First-principles data

the reaction SiH4* → SiH3* + H* on Mo(110) precovered with 8.0 O per nm², 1.12 nm² cell
functional: optB88-vdW//rev-vdW-DF2
remark: not checked against measurements; the layer rearranges into a higher form than its reference, and a lower one may exist; an adsorbed state may be short-lived; it may split as it lands
reaction energy (each species adsorbed separately): 0.24 eV

gas-phase ion-pair formation e⁻ + Zr(CH2tBu)Cl3 → ZrCl3⁻ + CH2tBu⁺ (rearranged) + e⁻
functional: ωB97M-V//ωB97X-D3(BJ)
remark: not checked against measurements; a ground state's spin is unsure
thermochemical threshold energy at 0 K: 7.85 eV

Si(100) (2×1) reconstructed surface with every dimer atom capped by one H, reaction Si-H* + HfCp(NMe2)3 → Si-NMe2* + HfH(C5H5)(NMe2)2 (HfCp(NMe2)3 = (cyclopentadienyl)tris(dimethylamido)hafnium), supercell area of 1.18 nm²
functional: HSE06-D3(BJ)//r2SCAN+rVV10
remark: not checked against measurements
reaction energy (from the separated reactants to the adsorbed products): -0.47 eV
reaction energy (from the separated reactants to the separated products): 0.26 eV
desorption energy of the gaseous product: 0.73 eV

Si at the Σ7 (21-30)[0001] symmetric tilt grain boundary in hcp Ru, substituting on the most compressed Ru site, one solute atom per 0.61 nm²
functional: r2SCAN
remark: this method missed its lab check
segregation energy from a substitutional site in bulk Ru (negative if bound): -1.14 eV

amorphous multicomponent oxide with In, Ga and Zn cations in a mole ratio of 5:1:6, In atom (bonded to 5 O at 2.14 to 2.32 Å), pristine structure from quench run 4
functional: r2SCAN with semicore states
remark: such values missed their lab check, which had only other elements; a learned potential made the glass
quadrupole coupling C_Q of ¹¹⁵In: 199 MHz

gas-phase reaction HfCl3(OEt) → HfCl3(OH) + C2H4
functional: ωB97M(2)//PBE0-D3(BJ)
remark: not checked against measurements
reaction enthalpy at 298 K: 75.4 kJ/mol

Ni (Fm3̄m, No. 225), He–vacancy complex, FM order, CN(He–Ni) = 12
functional: r2SCAN on rescaled RPBE geometries
remark: not checked against measurements; this functional tends to overestimate metals' moments
binding energy of interstitial He to the vacancy (positive if they attract, without zero-point energy): 2.79 eV
binding energy of interstitial He to the vacancy (positive if they attract, with zero-point energy from RPBE): 2.79 eV

the gas-phase dissociative ionization e⁻ + CH2(SiMe3)2 → CH2SiMe3 + SiMe3⁺ + 2 e⁻, parent molecule: bis(trimethylsilyl)methane
functional: CCSD(T)//ωB97X-D3(BJ)
remark: not checked against measurements
thermochemical threshold energy at 0 K: 10.21 eV

amorphous multicomponent oxide with In, Ga and Zn cations in a mole ratio of 2:1:1, O atom (bonded to 3 In and 1 Ga; 2.78 Å from the defect) at an O vacancy holding one H (charge +1; as H on metal; the missing O was bonded to 3 In and 1 Zn; nearest metals In at 1.9 Å, In at 2.2 Å, In at 2.3 Å, Ga at 3.5 Å and Zn at 3.5 Å)
functional: r2SCAN
remark: not checked against measurements; a learned potential made the glass; includes a lasting rearrangement of the glass; without the cell's charged background, about 0.2 eV higher per unit of positive charge; with the core hole its sign may differ
initial-state O 1s binding-energy shift (relative to its element's mean in the defect-free film): 0.40 eV
initial-state O 1s binding-energy shift (relative to the same atom without the defect): 0.06 eV

amorphous multicomponent oxide with In, Ga and Zn cations in a mole ratio of 1:1:4, O atom (neighbours Ga at 1.83 Å (which has 4 O), Zn at 1.92 Å (4 O), In at 2.28 Å (6 O)), sample from quench run 2, no defects, structurally rearranged to lower energy, line broadening of 1 eV, absolute energy scale set by the measured peak of ZnO
functional: r2SCAN with a full core hole
remark: such values missed their lab check; a learned potential made the glass
onset of the O K-edge absorption (where the cross-section reaches 0.25 Mb): 531.74 eV
centroid of the O K-edge absorption (over 528 to 548 eV): 538.53 eV
peak energy of the O K-edge absorption (1st of 3 peaks): 534.0 eV
peak energy of the O K-edge absorption (2nd of 3 peaks): 536.0 eV
peak energy of the O K-edge absorption (3rd of 3 peaks): 543.8 eV

gas-phase dissociation Mg(NH2)(OtBu)⁻ → Mg(NH2) + OtBu⁻
functional: ωB97M-V//ωB97X-D3(BJ)
remark: not checked against measurements
dissociation energy at 0 K: 2.64 eV

F_i in amorphous Ga₂O₃, fluoride site at q = -1, F–Ga bond lengths 2.03 and 2.08 Å, Fermi level at the CBM, referenced to ½F₂
functional: DD-PBE0
remark: a learned potential made the glass; not checked against measurements; one site in one model
formation energy (charge -1): -4.07 eV

Si dangling bond (backed by two N and one O) with added Cl near the interface of SiO2 on Si3N4, within non-crystalline Si₃N₄, 0.7 Å from interface no. 2
functional: HISS
remark: one site in one model; shallow levels aren't counted; a lower structure may be missing
stable charge across the gap of amorphous Si3N4: 0.00 e

the fcc Cu(111) / 11 atomic planes of Ta-terminated WC-type TaN(0001) / fcc Cu(111) junction, listed from the bottom up, matched at 4:3:4 surface cells, strained by up to 0.4%, each crystal's close-packed rows turned from the last one's by 30° then 30°, the two leads aligned
functional: PBEsol + Landauer transport
remark: the same calculation in r2SCAN missed its lab check on sharp joins of pure metals; an idealized interface; tunneling, so only an order of magnitude
specific resistance: 1290 fΩ m²
mean electron reflection probability: 99.9 %
Landauer conductance per area: 0.0007755 ×10¹⁵ S/m²

the transition state for diffusion of F into the Si-terminated C54-TiSi2(111) surface, axes a < b < c, the most weakly bound atom of an adsorbed layer of 10.3 F atoms/nm² (7 per cell), with the others left on the surface, between its most stable site up to 2.15 Å deep and that 2.15 to 4.3 Å deep
functional: rev-vdW-DF2
remark: the clean surface is partly reconstructed; the layer reconstructs the surface, and other reconstructions may be lower; the saddle leads to a state with a displaced host atom
largest displacement of a host atom (in the cell, from all its F atoms together): 1.92 Å
strain energy of the host lattice (in the cell, from all its F atoms together): 4.69 eV

ZrO₂(1̄11) (monoclinic, clean surface), ordered monolayer of the carboxylic acid C19H38O2 (R-COOH → RCOO* + H*, R = octadecyl, H* on a surface anion), 2.25 × 10¹⁴ molecules/cm², 1 per cell
functional: BEEF-vdW on rev-vdW-DF2 geometries
remark: not checked against measurements
reaction energy per molecule (from the uncoated surface and the gas, negative if favourable): -3.00 eV